First-principles data

Calculations on monoclinic ordered Hg<sub>0.5</sub>Zn<sub>0.5</sub>Te in No. 8 with DFT (r2SCAN) yield a r2SCAN E<sub>g</sub> w/o SOC of 0.54 eV.

Calculations on Cs3CrF6 in C2/m with r2SCAN+U yield a nearest-neighbour bond length d(Cr–F) of 1.92 Å and a nearest-neighbour bond length d(Cs–F) of 2.84 Å.

With DFT (r2SCAN), we obtain for tetragonal Ba<sub>5</sub>Au<sub>4</sub>Zn in No. 123 a DOS at the Fermi level of 0.82 per eV per atom.

Calculations on AgSO3F in C2/m with r2SCAN+rVV10 yield a conduction-band effective mass at 19° from [10−1] of 0.53 m_0, a conduction-band effective mass at 19° from [101] of 0.56 m_0 and an effective mass of electrons along the crystallographic b axis of 0.60 m_0.

Calculations on Li3Ni2RuO6 in C2/m with r2SCAN+U yield a mean Bader basin volume V<sub>Bader</sub> of Li of 3.0 Å^3, a mean Bader basin volume V<sub>Bader</sub> of Ni of 8.4 Å^3, a mean Bader basin volume V<sub>Bader</sub> of Ru of 9.6 Å^3 and a mean Bader basin volume V<sub>Bader</sub> of O of 12.2 Å^3.

Calculations on cubic Ti<sub>2</sub>ReOs in No. 225 with DFT (r2SCAN) yield a wavelength of the reflectance dip of 470 nm and a minimum reflectance of the dip of 50 %.

With DFT (r2SCAN), we obtain for tetragonal Ti<sub>2</sub>NbNi<sub>2</sub> in No. 127 a Re ε<sub>r</sub> at 633 nm wavelength of 0.60 and an imaginary part of the relative permittivity at 633 nm of 24.

Calculations on cubic Mo<sub>3</sub>Fe<sub>3</sub>C in No. 227 with r2SCAN + SOC yield a spin magnetisation of 1.01 T.

Calculations on hexagonal Hf<sub>3</sub>Ru<sub>3</sub>SiP<sub>2</sub> in No. 189 with DFT (r2SCAN) yield an interband ε<sub>2</sub> at 0.5 eV of 32, an interband ε<sub>2</sub> at 0.75 eV of 23, an interband ε<sub>2</sub> at 1 eV of 16, an interband ε<sub>2</sub> at 1.25 eV of 20, an interband ε<sub>2</sub> at 1.5 eV of 21 and an interband ε<sub>2</sub> at 2 eV of 20.

With r2SCAN+rVV10, we obtain for tetragonal CuGe<sub>2</sub>Te<sub>4</sub> in No. 111 an absorption cross section per unit volume of a small sphere in water from 400 to 700 nm of 12 μm²/μm³ and an absorption cross section per unit volume of a small sphere in water from 700 to 1350 nm of 5.4 μm²/μm³.

Calculations on tetragonal La<sub>4</sub>CuAu<sub>2</sub>Sb<sub>8</sub> in No. 121 with r2SCAN+rVV10 yield a bandgap calculated with spin–orbit coupling (SOC) of 0.00 eV.

Calculations on orthorhombic PdRh<sub>2</sub>Te<sub>2</sub> in No. 72 with DFT (r2SCAN) yield a DOS at the Fermi level of 0.29 per eV per atom.